* Cd0.3125Mg0.6875S0.125Te0.875/Hg0.625Mg0.375S0.25Te0.75 interface grown on CdTe(001): HSE06 + spin-orbit coupling band offset CBM(Hg0.625Mg0.375S0.25Te0.75) − CBM(Cd0.3125Mg0.6875S0.125Te0.875) -1.141 eV, band offset VBM(Cd0.3125Mg0.6875S0.125Te0.875) − VBM(Hg0.625Mg0.375S0.25Te0.75) -0.381 eV, calculated energy gap of Cd0.3125Mg0.6875S0.125Te0.875 2.112 eV, calculated energy gap of Hg0.625Mg0.375S0.25Te0.75 0.591 eV
* BaSnO3/KNbO3 interface grown on LaScO3(001): a dielectric-dependent hybrid + spin-orbit coupling (remark: this method failed a lab check: barrier for electrons) band offset CBM(KNbO3) − CBM(BaSnO3) -0.038 eV
* In0.375Ga0.625As0.3125Sb0.6875/In0.1875Al0.125Ga0.6875Sb interface grown on GaSb(110): HSE06 + spin-orbit coupling band offset CBM(In0.1875Al0.125Ga0.6875Sb) − CBM(In0.375Ga0.625As0.3125Sb0.6875) 0.466 eV, band offset VBM(In0.375Ga0.625As0.3125Sb0.6875) − VBM(In0.1875Al0.125Ga0.6875Sb) -0.152 eV, calculated energy gap of In0.375Ga0.625As0.3125Sb0.6875 0.312 eV, calculated energy gap of In0.1875Al0.125Ga0.6875Sb 0.627 eV
* AlAsP (P fraction 0.625)/AlGaP (Al fraction 0.4375) interface grown on AlP(001): HSE06 + spin-orbit coupling band offset CBM(Al0.4375Ga0.5625P) − CBM(AlAs0.375P0.625) 0.293 eV, band offset VBM(AlAs0.375P0.625) − VBM(Al0.4375Ga0.5625P) -0.040 eV, calculated energy gap of AlAs0.375P0.625 1.952 eV, calculated energy gap of Al0.4375Ga0.5625P 2.205 eV
* InGaAs (In fraction 0.375)/InAlAs (In fraction 0.375) interface grown on InP(001): HSE06 + spin-orbit coupling band offset CBM(In0.375Al0.625As) − CBM(In0.375Ga0.625As) 0.675 eV, band offset VBM(In0.375Ga0.625As) − VBM(In0.375Al0.625As) 0.335 eV, calculated energy gap of In0.375Ga0.625As 0.602 eV, calculated energy gap of In0.375Al0.625As 1.611 eV
* In0.25Al0.5Ga0.25N/AlGaN (Al fraction 0.6875) interface grown on GaN(0001): HSE06 + spin-orbit coupling band offset CBM(Al0.6875Ga0.3125N) − CBM(In0.25Al0.5Ga0.25N) 1.010 eV, calculated energy gap of In0.25Al0.5Ga0.25N 2.932 eV, calculated energy gap of Al0.6875Ga0.3125N 4.447 eV
* PbZrO3/LaScO3 on LaScO3(001): a dielectric-dependent hybrid + spin-orbit coupling (remark: this method failed a lab check: barrier for electrons) band offset CBM(LaScO3) − CBM(PbZrO3) 1.908 eV
* BiYO3/BaZr0.75Hf0.25O3 on BaZr0.75Hf0.25O3(001): a dielectric-dependent hybrid + spin-orbit coupling (remark: this method failed a lab check: barrier for electrons) band offset CBM(BaZr0.75Hf0.25O3) − CBM(BiYO3) 0.448 eV
* AlAs0.5P0.25Sb0.25/MgS0.5625Se0.4375 on GaAs(110): HSE06 + spin-orbit coupling (remark: this method failed a lab check: barrier for electrons) band offset CBM(MgS0.5625Se0.4375) − CBM(AlAs0.5P0.25Sb0.25) 0.318 eV
* Si0.46875Ge0.5Sn0.03125/Ge interface grown on Ge(110): HSE06 + spin-orbit coupling band offset CBM(Ge) − CBM(Si0.46875Ge0.5Sn0.03125) 0.097 eV, band offset VBM(Si0.46875Ge0.5Sn0.03125) − VBM(Ge) -0.273 eV, calculated energy gap of Si0.46875Ge0.5Sn0.03125 0.892 eV, calculated energy gap of Ge 0.716 eV
* AgTa0.25Nb0.75O3/Sr0.5Pb0.5TiO3 on GdScO3(001): a dielectric-dependent hybrid + spin-orbit coupling (remark: this method failed a lab check: barrier for electrons) band offset CBM(Sr0.5Pb0.5TiO3) − CBM(AgTa0.25Nb0.75O3) 0.490 eV
* Cd0.9375Mg0.0625S/ZnS0.3125Te0.6875 on InP(001): HSE06 + spin-orbit coupling band offset CBM(ZnS0.3125Te0.6875) − CBM(Cd0.9375Mg0.0625S) 0.817 eV, band offset VBM(Cd0.9375Mg0.0625S) − VBM(ZnS0.3125Te0.6875) -1.267 eV, calculated energy gap of Cd0.9375Mg0.0625S 2.203 eV, calculated energy gap of ZnS0.3125Te0.6875 1.752 eV
* Al0.875Ga0.125As0.5P0.5/In0.25Al0.4375Ga0.3125As on GaAs(001): HSE06 + spin-orbit coupling band offset CBM(In0.25Al0.4375Ga0.3125As) − CBM(Al0.875Ga0.125As0.5P0.5) 0.228 eV, band offset VBM(Al0.875Ga0.125As0.5P0.5) − VBM(In0.25Al0.4375Ga0.3125As) -0.524 eV, calculated energy gap of Al0.875Ga0.125As0.5P0.5 1.914 eV, calculated energy gap of In0.25Al0.4375Ga0.3125As 1.618 eV
* In0.5625Ga0.4375As0.0625P0.9375/In0.625Ga0.375As on InP(001): HSE06 + spin-orbit coupling band offset CBM(In0.625Ga0.375As) − CBM(In0.5625Ga0.4375As0.0625P0.9375) -0.503 eV, band offset VBM(In0.5625Ga0.4375As0.0625P0.9375) − VBM(In0.625Ga0.375As) -0.284 eV, calculated energy gap of In0.5625Ga0.4375As0.0625P0.9375 1.322 eV, calculated energy gap of In0.625Ga0.375As 0.536 eV
* In0.3125Al0.25Ga0.4375As0.25P0.75/In0.5Ga0.5P on GaAs(110): HSE06 + spin-orbit coupling band offset CBM(In0.5Ga0.5P) − CBM(In0.3125Al0.25Ga0.4375As0.25P0.75) -0.159 eV, band offset VBM(In0.3125Al0.25Ga0.4375As0.25P0.75) − VBM(In0.5Ga0.5P) 0.019 eV, calculated energy gap of In0.3125Al0.25Ga0.4375As0.25P0.75 2.085 eV, calculated energy gap of In0.5Ga0.5P 1.945 eV
* GaAsP (P fraction 0.125)/GaAsP (P fraction 0.5) interface grown on GaAs(001): HSE06 + spin-orbit coupling band offset CBM(GaAs0.5P0.5) − CBM(GaAs0.875P0.125) 0.221 eV, band offset VBM(GaAs0.875P0.125) − VBM(GaAs0.5P0.5) 0.112 eV, calculated energy gap of GaAs0.875P0.125 1.401 eV, calculated energy gap of GaAs0.5P0.5 1.734 eV
* In0.375Al0.625As0.75P0.25/InP interface grown on AlAs0.625Sb0.375(110): HSE06 + spin-orbit coupling band offset CBM(InP) − CBM(In0.375Al0.625As0.75P0.25) -0.399 eV, band offset VBM(In0.375Al0.625As0.75P0.25) − VBM(InP) 0.071 eV, calculated energy gap of In0.375Al0.625As0.75P0.25 1.734 eV, calculated energy gap of InP 1.406 eV
* HgCdS (Hg fraction 0.5625)/HgMgSe (Hg fraction 0.25) interface grown on InP(001): HSE06 + spin-orbit coupling band offset CBM(Hg0.25Mg0.75Se) − CBM(Hg0.5625Cd0.4375S) 0.988 eV, band offset VBM(Hg0.5625Cd0.4375S) − VBM(Hg0.25Mg0.75Se) 0.133 eV, calculated energy gap of Hg0.5625Cd0.4375S 1.044 eV, calculated energy gap of Hg0.25Mg0.75Se 2.165 eV
* β-Ga2O3/β-Al1.25Ga0.75O3 on β-Al0.25Ga1.75O3(001): a dielectric-dependent hybrid + spin-orbit coupling band offset CBM(β-Al1.25Ga0.75O3) − CBM(β-Ga2O3) 1.110 eV, calculated energy gap of β-Ga2O3 5.102 eV, calculated energy gap of β-Al1.25Ga0.75O3 6.407 eV
* Zn0.875Mg0.125S0.6875Se0.25Te0.0625/Hg0.0625Zn0.9375S0.625Se0.25Te0.125 interface grown on GaAs(001): HSE06 + spin-orbit coupling band offset CBM(Hg0.0625Zn0.9375S0.625Se0.25Te0.125) − CBM(Zn0.875Mg0.125S0.6875Se0.25Te0.0625) -0.177 eV, band offset VBM(Zn0.875Mg0.125S0.6875Se0.25Te0.0625) − VBM(Hg0.0625Zn0.9375S0.625Se0.25Te0.125) -0.285 eV, calculated energy gap of Zn0.875Mg0.125S0.6875Se0.25Te0.0625 2.627 eV, calculated energy gap of Hg0.0625Zn0.9375S0.625Se0.25Te0.125 2.165 eV
* In0.375Al0.1875Ga0.4375As0.5625Sb0.4375/AlAsSb (Sb fraction 0.75) interface grown on InP(110): HSE06 + spin-orbit coupling band offset CBM(AlAs0.25Sb0.75) − CBM(In0.375Al0.1875Ga0.4375As0.5625Sb0.4375) 0.190 eV, band offset VBM(In0.375Al0.1875Ga0.4375As0.5625Sb0.4375) − VBM(AlAs0.25Sb0.75) 0.130 eV, calculated energy gap of In0.375Al0.1875Ga0.4375As0.5625Sb0.4375 0.717 eV, calculated energy gap of AlAs0.25Sb0.75 1.037 eV
* SiGe (Ge fraction 0.375)/SiGe (Ge fraction 0.8125) interface grown on Si0.75Ge0.25(001): HSE06 + spin-orbit coupling band offset CBM(Si0.1875Ge0.8125) − CBM(Si0.625Ge0.375) 0.174 eV, band offset VBM(Si0.625Ge0.375) − VBM(Si0.1875Ge0.8125) -0.458 eV, calculated energy gap of Si0.625Ge0.375 0.976 eV, calculated energy gap of Si0.1875Ge0.8125 0.692 eV
* AlAsSb (Sb fraction 0.375)/AlAsSb (Sb fraction 0.6875) interface grown on AlAs0.4375Sb0.5625(110): HSE06 + spin-orbit coupling band offset CBM(AlAs0.3125Sb0.6875) − CBM(AlAs0.625Sb0.375) 0.039 eV, band offset VBM(AlAs0.625Sb0.375) − VBM(AlAs0.3125Sb0.6875) -0.207 eV, calculated energy gap of AlAs0.625Sb0.375 1.534 eV, calculated energy gap of AlAs0.3125Sb0.6875 1.366 eV
* Zn0.8125Mg0.1875Se0.0625Te0.9375/Hg0.4375Zn0.5625Se0.125Te0.875 interface grown on ZnTe(001): HSE06 + spin-orbit coupling band offset CBM(Hg0.4375Zn0.5625Se0.125Te0.875) − CBM(Zn0.8125Mg0.1875Se0.0625Te0.9375) -0.951 eV, band offset VBM(Zn0.8125Mg0.1875Se0.0625Te0.9375) − VBM(Hg0.4375Zn0.5625Se0.125Te0.875) -0.366 eV, calculated energy gap of Zn0.8125Mg0.1875Se0.0625Te0.9375 2.050 eV, calculated energy gap of Hg0.4375Zn0.5625Se0.125Te0.875 0.733 eV